Simulation summary

bond scission of adsorbed MoO2F2 that gives MoO2F* and F* on molybdenum (110) by harmonic transition-state theory on r2SCAN+rVV10//rev-vdW-DF2 (remark: the same calculation in rev-vdW-DF2 missed its lab check on barriers; the saddle has no imaginary mode on a rigid slab; it probably has a faster way to split) -> base-10 logarithm of the forward reaction rate constant in s⁻¹ at 200 °C 8.5, base-10 logarithm of the forward reaction rate constant in s⁻¹ at 300 °C 9.3, base-10 logarithm of the forward reaction rate constant in s⁻¹ at 400 °C 9.9, log10 of the reverse rate coefficient in s⁻¹ per surface site at 300 °C, for unit coverages of the reacting species 5.4, log10 of the reaction probability per incident gas molecule at 300 °C 0.0
H atom transfer from adsorbed CH2CC to the Al-terminated Al3Ta(110) surface, leaving CHCC* by harmonic transition-state theory on optB88-vdW//rev-vdW-DF2 (remark: the same calculation in rev-vdW-DF2 missed its lab check on barriers) -> base-10 logarithm of the forward reaction rate constant in s⁻¹ at 200 °C 1.7, base-10 logarithm of the forward reaction rate constant in s⁻¹ at 300 °C 3.7, base-10 logarithm of the forward reaction rate constant in s⁻¹ at 400 °C 5.1, log10 of the reverse rate coefficient in s⁻¹ per surface site at 300 °C, for unit coverages of the reacting species 1.9